First-principles data

formula, system, method, remark, result
the gas-phase reaction Hf(CH3O)(MeCp)2(CH3) + cyclo[OSiH2OSiH2OSiH2] → Hf(OSiH2OSiH2OSiH2OCH3)(MeCp)2(CH3), second reactant: a molecular model of a siloxane ring of three Si; surface modeled: silica, r²SCAN-D4//ωB97X-D3(BJ), not checked against measurements, heat of reaction ΔH at 298 K -52.9 kJ/mol
the gas-phase protolysis Rh(CH2CHCH2)(CO)2 + CH3SH → Rh(CH3S)(CO)2 + CH3CHCH2, -, PW6B95-D3(BJ)//ωB97X-D3(BJ), the same calculation in ωB97M-V missed its lab check on transition metals' reaction enthalpies, heat of reaction ΔH at 298 K 28.9 kJ/mol
gas-phase ligand exchange Mo(CH2CHCH2)Cp(CO)2 + SiH3N(CH3)2 → Mo(N(CH3)2)Cp(CO)2 + SiH3CH2CHCH2, -, PW6B95-D3(BJ)//ωB97X-D3(BJ), not checked against measurements, heat of reaction ΔH at 298 K 93.1 kJ/mol
gas-phase reaction CH2CNCCH → CH2CN + CHC, -, PBE0-D3(BJ), not checked against measurements, "ΔH_rxn at 298 K 377.9 kJ/mol; molar reaction entropy at 298 K, 1 bar 160 J/(mol K)"
formation of Sn(CH2)(CH3)3 and H2O from Sn(CH3)4 and OH via gas-phase abstraction, -, PBE0-D3(BJ)//ωB97X-D3(BJ), -, heat of reaction ΔH at 298 K -61.7 kJ/mol
insertion channel of the gas-phase SiF2 + NiCl2 reaction leading to Ni(SiClF2)Cl, -, r²SCAN-D4//ωB97X-D3(BJ), the same calculation in ωB97M-V missed its lab check on transition metals' reaction enthalpies; the bond is only partly broken in the product, heat of reaction ΔH at 298 K -158.7 kJ/mol
formation of SiHCl2 and GeH3Cl from SiHCl3 and GeH3 via gas-phase abstraction, -, PBE0-D3(BJ)//ωB97X-D3(BJ), -, heat of reaction ΔH at 298 K 47.0 kJ/mol
gas-phase proton-transfer reaction Ga(C2H5)3 + PH3 → Ga(C2H5)2(PH2) + C2H6, -, PW6B95-D3(BJ)//ωB97X-D3(BJ), -, heat of reaction ΔH at 298 K -74.9 kJ/mol
gas-phase ligand exchange Ru(Me-amd)2(CO)2 + SiH2I2 → Ru(Me-amd)I(CO)2 + SiH2IN(C(CH3)(NCH3))(CH3), "Me-amd: N,N'-dimethylacetamidinate", PBE0-D3(BJ)//ωB97X-D3(BJ) (ωB97X-V for some structures), not checked against measurements, heat of reaction ΔH at 298 K -14.4 kJ/mol
gas-phase proton-transfer reaction ZrCl4 + HBr → ZrBrCl3 + HCl, -, r²SCAN-D4//ωB97X-D3(BJ), the same calculation in ωB97M-V missed its lab check on transition metals' reaction enthalpies, heat of reaction ΔH at 298 K 1.5 kJ/mol
gas-phase ligand exchange between IrCl3 and SiH(CH3)3 to form IrHCl2 and SiCl(CH3)3, -, PBE0-D3(BJ)//ωB97X-D3(BJ), not checked against measurements; strong spin-orbit coupling is left out, heat of reaction ΔH at 298 K -136.4 kJ/mol
gas-phase abstraction Ni(Me-amd)2 + H → Ni(CH3NC(CH2)NCH3)(Me-amd) + H2, "Me-amd: N,N'-dimethylacetamidinate", ωB97M-V//ωB97X-D3(BJ), this method missed its lab check on transition metals' reaction enthalpies, heat of reaction ΔH at 298 K -23.5 kJ/mol; ΔGr at 1 bar and 100 °C -34.4 kJ/mol; ΔGr at 1 bar and 200 °C -37.7 kJ/mol; ΔGr at 1 bar and 300 °C -41.1 kJ/mol; ΔGr at 1 bar and 400 °C -44.6 kJ/mol
the gas-phase protolysis Sn(CH3)3F + HF → Sn(CH3)2F2 + CH4, -, PW6B95-D3(BJ)//ωB97X-D3(BJ), -, heat of reaction ΔH at 298 K -93.9 kJ/mol
gas-phase proton-transfer reaction MoF5 + HCOOH → Mo(HCOO)F4 + HF, -, CCSD(T)//ωB97X-D3(BJ), the same calculation in ωB97M-V missed its lab check on transition metals' reaction enthalpies, heat of reaction ΔH at 298 K -36.1 kJ/mol
insertion channel of the gas-phase SiHCl + Si(CH3)4 reaction leading to CH3SiHClSi(CH3)2CH3, -, CCSD(T)//ωB97X-D3(BJ), -, heat of reaction ΔH at 298 K -186.2 kJ/mol
the gas-phase protolysis Co(EtCp)2 + HCOOH → Co(EtCp)(HCOO) + EtCpH, EtCpH: 1-ethylcyclopentadiene, PW6B95-D3(BJ)//ωB97X-D3(BJ), the same calculation in ωB97M-V missed its lab check on transition metals' reaction enthalpies; a ground state's spin is unsure, heat of reaction ΔH at 298 K 28.8 kJ/mol
gas-phase proton-transfer reaction Ta(CH3)3Cl2 + HCOOH → Ta(HCOO)(CH3)2Cl2 + CH4, -, ωB97M-V//ωB97X-D3(BJ), this method missed its lab check on transition metals' reaction enthalpies, heat of reaction ΔH at 298 K -147.0 kJ/mol; ΔGr at 1 bar and 100 °C -137.5 kJ/mol; ΔGr at 1 bar and 200 °C -135.1 kJ/mol; ΔGr at 1 bar and 300 °C -132.6 kJ/mol; ΔGr at 1 bar and 400 °C -130.1 kJ/mol
gas-phase ligand exchange between SnH(CH3)3 and BH3 to form SnH2(CH3)2 and BH2CH3, -, CCSD(T)//ωB97X-D3(BJ), not checked against measurements, heat of reaction ΔH at 298 K -23.3 kJ/mol
gas-phase protolysis Ru(CH3)Cp(CO)2 + HCOOH → Ru(HCOO)(CH3)(CO)2 + CpH, -, PW6B95-D3(BJ)//ωB97X-D3(BJ), the same calculation in ωB97M-V missed its lab check on transition metals' reaction enthalpies, heat of reaction ΔH at 298 K 94.9 kJ/mol
the gas-phase addition MoO2Cl2 + GeH4 → Mo(GeH3O)(OH)Cl2, -, r²SCAN-D4//ωB97X-D3(BJ), not checked against measurements, heat of reaction ΔH at 298 K 24.9 kJ/mol
gas-phase reaction CF2C(OH)CHC(CF3)OH → CF2C(O)CHC(CF3)OH + H, -, RPBE//PBE0-D3(BJ), not checked against measurements, ΔH_rxn at 298 K 254.7 kJ/mol
the gas-phase ligand exchange Ta(CH3)3Cl2 + SiH3N(CH3)2 → Ta(N(CH3)2)(CH3)2Cl2 + SiH3CH3, -, CCSD(T)//ωB97X-D3(BJ), not checked against measurements, heat of reaction ΔH at 298 K -82.9 kJ/mol
gas-phase proton-transfer reaction GeH(OCH3)3 + CH3OH → Ge(OCH3)4 + H2, -, CCSD(T)//ωB97X-D3(BJ), -, heat of reaction ΔH at 298 K -43.6 kJ/mol
gas-phase ligand exchange between WH2Cl3 and SiH4 to form WH3Cl2 and SiH3Cl, -, CCSD(T)//ωB97X-D3(BJ), not checked against measurements; a structure keeps a stray imaginary mode; strong spin-orbit coupling is left out, heat of reaction ΔH at 298 K 19.9 kJ/mol
the gas-phase ligand exchange GeH4 + Al(N(CH3)2)3 → GeH3N(CH3)2 + AlH(N(CH3)2)2, -, PBE0-D3(BJ)//ωB97X-D3(BJ), not checked against measurements, heat of reaction ΔH at 298 K 76.6 kJ/mol
gas-phase ligand exchange between ScHBr2 and SiH4 to form ScH2Br and SiH3Br, -, PBE0-D3(BJ)//ωB97X-D3(BJ), not checked against measurements, heat of reaction ΔH at 298 K 145.2 kJ/mol
"Br + Al(CH3)3 → HBr + Al(CH2)(CH3)2 (abstraction, gas phase)", -, ωB97M-V//ωB97X-D3(BJ), -, heat of reaction ΔH at 298 K 52.4 kJ/mol; ΔGr at 1 bar and 100 °C 40.1 kJ/mol; ΔGr at 1 bar and 200 °C 36.2 kJ/mol; ΔGr at 1 bar and 300 °C 32.1 kJ/mol; ΔGr at 1 bar and 400 °C 28.0 kJ/mol
gas-phase proton-transfer reaction SiH3N(CH3)2 + HBr → SiH3Br + HN(CH3)2, -, CCSD(T)//ωB97X-D3(BJ), -, heat of reaction ΔH at 298 K -35.6 kJ/mol
gas-phase ligand exchange between NbF5 and SiCl(CH3)3 to form NbClF4 and SiF(CH3)3, -, PW6B95-D3(BJ)//ωB97X-D3(BJ), not checked against measurements, heat of reaction ΔH at 298 K -14.4 kJ/mol
gas-phase protolysis Pt(CH3)3Cp + HI → Pt(CH3)2CpI + CH4, -, r²SCAN-D4//ωB97X-D3(BJ), the same calculation in ωB97M-V missed its lab check on transition metals' reaction enthalpies, heat of reaction ΔH at 298 K -115.9 kJ/mol
gas-phase abstraction Mo(PhMe)2 + OH → Mo(cyclo[C(CH2)CHCHCHCHCH])(PhMe) + H2O, -, PBE0-D3(BJ)//ωB97X-D3(BJ), the same calculation in ωB97M-V missed its lab check on transition metals' reaction enthalpies, heat of reaction ΔH at 298 K -122.6 kJ/mol
gas-phase proton-transfer reaction Al(C2H5)2(CH3O) + CH3OH → Al(C2H5)(CH3O)2 + C2H6, -, r²SCAN-D4//ωB97X-D3(BJ), -, heat of reaction ΔH at 298 K -151.0 kJ/mol